First-principles data

1. regular Si atom (as a self-trapping site) near the interface of SiO2 on Si3N4, 5.4 Å into the amorphous Si3N4 from interface 1, at a site bonded to 4 N, Fermi level at the VBM of amorphous Si3N4: HSE06 hybrid DFT (remark: one site in one model; not checked against measurements) ΔE$_f$ for charge 0 relative to the neutral site as built 0.00 eV